Computed values

Calculations on Be [P63/mmc] (+0.8% biaxial strain in the (0001) plane) with WC yield an electronic density of states near the Fermi level (within about 0.2 eV) of 0.061 states/eV per atom.

With GGA-PBE, we obtain for F$_6$Rb$_2$Ru [#164] an electronic density of states near the Fermi level (within about 0.2 eV) of 0.739 states/eV per atom, a spin polarization ratio near the Fermi energy of -100 % and a max. atomic spin moment m$_s$ of 1.149 Bohr magnetons.

With DFT-LDA, we obtain for TiTaN2 [P-6m2] an electronic density of states near the Fermi level (within about 0.2 eV) of 0.429 states/eV per atom and a Fermi-surface average of v$_F$ of 3.934 10⁵ m/s.

With optB88-vdW, we obtain for Ga$_3$Y [#221] an electronic density of states near the Fermi level (within about 0.2 eV) of 0.420 states/eV per atom, a Hill shear modulus of 35.29 GPa, a Young's modulus E in the Hill approximation of 90.02 GPa, a C$_{11}$ of 113.8 GPa, a C$_{12}$ of 43.36 GPa and a C$_{44}$ of 35.35 GPa.

With GGA-PBE, we obtain for NiGe [Pm-3m] an electronic density of states near the Fermi level (within about 0.2 eV) of 0.482 states/eV per atom and a Fermi-surface average of v$_F$ of 6.656 10⁵ m/s.

With optB88-vdW, we obtain for 1T-NbTe$_2$ [#164] (+2.25% [1$\bar{1}$00]/[0001] shear strain) an electronic density of states near the Fermi level (within about 0.2 eV) of 0.705 states/eV per atom, a Fermi-surface average of v$_F$ of 4.089 10⁵ m/s, a strain energy per atom of 0.579 meV per atom and a shear component of the stress tensor of 0.292 GPa.

With DFT-LDA, we obtain for AgCoO$_2$ [#123] (remark: not the ground state) an electronic density of states near the Fermi level (within about 0.2 eV) of 1.082 states/eV per atom, a Fermi-surface average of v$_F$ of 2.063 10⁵ m/s, a spin polarization ratio near the Fermi energy of -71.56 % and a max. atomic spin moment m$_s$ of 2.648 Bohr magnetons.

Calculations on CoFeLa$_2$Si$_2$ [#115] with r²SCAN yield an electronic density of states near the Fermi level (within about 0.2 eV) of 0.498 states/eV per atom.

With GGA-PBE, we obtain for S$_4$VW [#187] (+0.5% uniaxial deformation along [1$\bar{1}$00]) an electronic density of states near the Fermi level (within about 0.2 eV) of 0.277 states/eV per atom, a spin polarization ratio near the Fermi energy of -42.70 % and a max. atomic spin moment m$_s$ of 0.810 Bohr magnetons.

Calculations on CuAl3 [R-3m] (+1.5% biaxial strain in the (11-20) plane) with GGA-PBEsol yield an electronic density of states near the Fermi level (within about 0.2 eV) of 0.358 states/eV per atom, a Fermi-surface average of v$_F$ of 10.24 10⁵ m/s, a strain energy per atom of 2.586 meV per atom and an average in-plane stress (tensile positive) of 2.404 GPa.

Calculations on NbSi$_4$Ti$_2$V [#47] (under biaxial strain of +3% in the (001) plane, other dimensions fixed) with GGA-PBE yield an electronic density of states near the Fermi level (within about 0.2 eV) of 0.633 states/eV per atom, a strain energy per atom of 22.41 meV per atom and an average in-plane stress (tensile positive) of 7.738 GPa.

Calculations on AlAuTe$_2$ [#156] (ε$_{biax}$ = -2.4% in the (0001) plane) with optB88-vdW yield an electronic density of states near the Fermi level (within about 0.2 eV) of 0.271 states/eV per atom, a Fermi-surface average of v$_F$ of 2.754 10⁵ m/s, a strain energy per atom of 6.411 meV per atom and an average in-plane stress (tensile positive) of -1.151 GPa.

With GGA-PBEsol, we obtain for orthorhombic B$_2$Ru (ε$_{biax}$ = +2.4% in the (001) plane) an electronic density of states near the Fermi level (within about 0.2 eV) of 0.216 states/eV per atom, a strain energy per atom of 19.23 meV per atom and an average in-plane stress (tensile positive) of 13.91 GPa.

Calculations on Al$_4$Mo [#71] (P = 2 GPa) with DFT-LDA yield an electronic density of states near the Fermi level (within about 0.2 eV) of 0.618 states/eV per atom and a max. atomic spin moment m$_s$ of 0.000 Bohr magnetons.

Calculations on PdPt2Ni [Pmmm] (-1.2% uniaxial strain along [010]) with DFT-LDA yield an electronic density of states near the Fermi level (within about 0.2 eV) of 1.800 states/eV per atom, a Fermi-surface average of v$_F$ of 2.728 10⁵ m/s and a max. atomic spin moment m$_s$ of 0.000 Bohr magnetons.

Calculations on Fe$_3$GeSn [#160] with r²SCAN yield an electronic density of states near the Fermi level (within about 0.2 eV) of 0.599 states/eV per atom, a spin polarization ratio near the Fermi energy of -33.35 % and a max. atomic spin moment m$_s$ of 2.573 Bohr magnetons.

With GGA-PBEsol, we obtain for CdCu$_2$O$_4$Sn [#164] (ε$_{biax}$ = -0.5% in the (10$\bar{1}$0) plane) (remark: doubtful) an electronic density of states near the Fermi level (within about 0.2 eV) of 0.421 states/eV per atom.

Calculations on Al$_4$CoIr$_2$Ni [#123] with GGA-PBE yield an electronic density of states near the Fermi level (within about 0.2 eV) of 0.386 states/eV per atom, a spin polarization ratio near the Fermi energy of 25.18 % and a max. atomic spin moment m$_s$ of 0.560 Bohr magnetons.

With DFT-LDA, we obtain for Cu$_2$La [#191] (ε$_{biax}$ = -1.5% in the (11$\bar{2}$0) plane) an electronic density of states near the Fermi level (within about 0.2 eV) of 0.617 states/eV per atom and a Fermi-surface average of v$_F$ of 5.304 10⁵ m/s.

Calculations on Mo$_2$N [#166] with GGA-PBE yield an electronic density of states near the Fermi level (within about 0.2 eV) of 0.568 states/eV per atom and a Fermi-surface average of v$_F$ of 4.105 10⁵ m/s.

Calculations on NiRu [#123] (under uniaxial strain of +3% in the [100] direction, other dimensions fixed) with DFT-LDA yield an electronic density of states near the Fermi level (within about 0.2 eV) of 1.381 states/eV per atom, a Fermi-surface average of v$_F$ of 3.735 10⁵ m/s, a strain energy per atom of 13.93 meV per atom and an axial stress under uniaxial loading (tensile positive) of 12.38 GPa.

With r²SCAN, we obtain for HfPdSi$_2$ [#26] an electronic density of states near the Fermi level (within about 0.2 eV) of 0.283 states/eV per atom.

Calculations on Pt5InPb [P4/mmm] with GGA-PBE yield an electronic density of states near the Fermi level (within about 0.2 eV) of 0.459 states/eV per atom.

Calculations on MoN$_2$Ta [#164] with PBE+SOC yield an electronic density of states near the Fermi level (within about 0.2 eV) of 0.404 states/eV per atom.

With DFT-LDA, we obtain for BiNbSe4 [P-6m2] an electronic density of states near the Fermi level (within about 0.2 eV) of 0.854 states/eV per atom.

With rev-vdW-DF2, we obtain for Cd$_2$I$_3$P$_3$Si$_2$ [#8] an electronic density of states near the Fermi level (within about 0.2 eV) of 0.219 states/eV per atom.

With PBE+D3(BJ), we obtain for Sb$_2$Te$_3$ [#71] an electronic density of states near the Fermi level (within about 0.2 eV) of 0.628 states/eV per atom and a structural energy difference relative to the Pnma form of 67.43 meV per atom.

Calculations on Hf$_2$N$_4$RuTi [#47] (P = 2 GPa) with GGA-PBE yield an electronic density of states near the Fermi level (within about 0.2 eV) of 0.478 states/eV per atom.

With vdW-DF-cx, we obtain for NbSi$_4$TaTi$_2$ [#47] (P = 2.5 GPa) an electronic density of states near the Fermi level (within about 0.2 eV) of 0.533 states/eV per atom.

Calculations on Ag$_2$CaHfSn$_4$ [#123] (-1% uniaxial deformation along [110]) with GGA-PBE yield an electronic density of states near the Fermi level (within about 0.2 eV) of 0.416 states/eV per atom, a strain energy per atom of 0.655 meV per atom and an axial stress under uniaxial loading (tensile positive) of -0.869 GPa.

With GGA-PBEsol, we obtain for CaZn$_2$ [#191] an electronic density of states near the Fermi level (within about 0.2 eV) of 0.672 states/eV per atom and a Fermi-surface average of v$_F$ of 6.085 10⁵ m/s.

With r²SCAN, we obtain for CGePb$_2$ [#160] an electronic density of states near the Fermi level (within about 0.2 eV) of 0.408 states/eV per atom and a Fermi-surface average of v$_F$ of 7.657 10⁵ m/s.